With r2SCAN+rVV10//rev-vdW-DF2, we obtain for Ni(CO)2(a) → Ni(CO)(a) + CO(a) at the Al-terminated NiAl(100) surface (remark: the same calculation in rev-vdW-DF2 missed its lab check) an energy barrier for the surface reaction from the adsorbed initial state of 0.92 eV.
With r²SCAN, we obtain for an O atom (bonded to 3 In and 1 Zn; 3.13 Å from the defect) at interstitial H (charge -1; as H on metal; nearest metals In at 1.8 Å, Zn at 2.2 Å, In at 2.8 Å, In at 3.2 Å and In at 3.2 Å) in a-In–Ga–Zn–O with cation ratio In:Ga:Zn = 10:1:1 (remark: such values missed their lab check; a learned potential made the glass; usually not the lowest form at this charge; includes a lasting rearrangement of the glass) a ¹⁷O C_Q of 2.77 MHz and an electric field gradient asymmetry parameter of 0.34.
Calculations on the reaction Sn* + 4 F* + Htfac(g) → Sn vacancy + SnF3(tfac)(g) + HF(g) (tfac = trifluoroacetylacetonate) at a top Sn atom (originally bonded to 5 O and 1 F) on surface-fluorinated rutile-type SnO2(110) with an areal F density of 9.3 nm⁻² (1.29 nm² supercell) with RPBE//r2SCAN+rVV10 (remark: r2SCAN+rVV10 missed its lab check on which materials etch; sensitive to the slab's thickness) yield an overall reaction energy per atom removed of 2.71 eV.
With TASK, we obtain for O_i point defect near the interface of a-Al2O3 on a-SiO2 (a-Al2O3, distance to interface 1 = 2.6 Å, q = +1: bonds to 1 Al + 1 Si, q = -2: bonds to 1 Al + 1 Si) (remark: one site in one model; shallow levels aren't counted; includes a wider rearrangement of the stack; the defect moves or rebonds away from this site; its depth differs with its charge) a lowest-formation-energy charge state with the Fermi level at the valence band edge of amorphous Al2O3 of -1 e and a stable defect charge for the Fermi level at the bottom of the conduction band of amorphous Al2O3 of -2 e.